We ran HSE06 on r2SCAN geometries on an interstitial La impurity in hydrogenated silicon nitride dielectric (amorphous SiN:H, [H] = 20 at.%) (charge q = +3, E_F − E_VBM = E_g/2, mean of the per-cell minimum-energy sites) (remark: not checked against measurements; the glass is a bond-switching model; the guest binds to a flaw of the glass in some cells) and found that its solution energy (against a free La atom) is -4.69 eV.

When the decomposition of surface-bound CH3CH to surface-bound CH2CH and hydrogen adatom on Co(0001) is calculated with harmonic transition-state theory on r2SCAN+rVV10//rev-vdW-DF2 (remark: the same calculation in rev-vdW-DF2 missed its lab check on barriers), the log10 of the forward rate constant in s⁻¹ (200 °C) is 9.6, the log10 of the forward rate constant in s⁻¹ (300 °C) is 10.1, the log10 of the forward rate constant in s⁻¹ (400 °C) is 10.4 and the log10 of the backward rate constant in s⁻¹ (300 °C, per site at unit coverages) is 7.6.